When Ru at the coincidence-lattice interface between Cu(111) and Si-terminated 3C-SiC(111) (1 solute per 0.72 nm², 13:9 surface unit cell match, twist angle 13.9°, SiC strain -1.4% and -1.4%) is calculated with RPBE (remark: the same calculation in r2SCAN missed its lab check; an idealized interface, with no sites tried inside the SiC; the conductor would break within itself first), the Rice-Wang change in the work of separation per solute atom (negative if embrittling) (solute on the Cu fracture surface) is 1.04 eV.
When Al at the Cu(111)/TaN(0001) coincidence interface with N-terminated WC-type TaN (1 solute per 0.66 nm², 4:3 surface unit cell match, twist angle 30°, TaN strain -0.6% and -0.6%) is calculated with r2SCAN (remark: this method missed its lab check; an idealized interface, with no sites tried inside the TaN; the fracture surfaces are metastable), the Rice-Wang change in the work of separation per solute atom (negative if embrittling) (solute on the Cu fracture surface) is 0.49 eV and the change in the work of separation per area (solute on the Cu fracture surface) is 0.12 J/m².
We ran r2SCAN on S-doped Σ13 (510)[001] symmetric tilt grain boundary in fcc Cu (one solute per 0.98 nm² of boundary area) (remark: only its sign was checked against measurements) and found that its Rice-Wang change in the work of separation per solute atom (negative if embrittling) (solute at its most stable site on either fracture surface) is -1.70 eV and its change in the work of separation per area (solute at its most stable site on either fracture surface) is -0.28 J/m².
When F segregant at the Σ3 (112)[1-10] STGB in bcc Mo (one solute per 0.73 nm² of boundary area) is calculated with r2SCAN (remark: only its sign was checked against measurements), the Rice-Wang change in the work of separation per solute atom (negative if embrittling) (solute at its most stable site on either fracture surface) is -4.97 eV and the change in the work of separation per area (solute at its most stable site on either fracture surface) is -1.09 J/m².
When S substituting for Si at the (011) twin boundary in C54 TiSi2 (one solute atom per 1.13 nm², with a the shortest axis and c the longest) is calculated with RPBE (remark: not checked against measurements), the Rice-Wang change in the work of separation per solute atom (negative if embrittling) (solute at its most stable site on either fracture surface) is -1.97 eV.
When Mn at the coincidence-site interface formed by Ru(0001) and WC-structure TaN(0001) with Ta termination (1 solute per 1.01 nm², 16:13 surface unit cell match, twist angle 13.9°, TaN strain 2.2% and 2.2%) is calculated with PBEsol (remark: the same calculation in r2SCAN missed its lab check; an idealized interface, with no sites tried inside the TaN; the conductor would break within itself first), the Rice-Wang change in the work of separation per solute atom (negative if embrittling) (solute on the TaN fracture surface) is 0.65 eV.
When F at the hcp Ru Σ13 (31-40)[0001] symmetric tilt boundary (one solute per 0.83 nm² of boundary area) is calculated with r2SCAN (remark: only its sign was checked against measurements; the host has moments that may be an artifact), the Rice-Wang change in the work of separation per solute atom (negative if embrittling) (solute at its most stable site on either fracture surface) is -3.76 eV and the change in the work of separation per area (solute at its most stable site on either fracture surface) is -0.72 J/m².
We ran PBEsol on H at the Cu(111)/Ta2N(0001) coincidence interface (trigonal Ta2N, Ta-terminated) (1 solute per 0.72 nm², 13:9 surface unit cell match, twist angle 13.9°, Ta2N strain -1.2% and -1.2%) (remark: the same calculation in r2SCAN missed its lab check; an idealized interface, with no sites tried inside the Ta2N; the conductor would break within itself first) and found that its Rice-Wang change in the work of separation per solute atom (negative if embrittling) (solute on the Cu fracture surface) is -0.23 eV.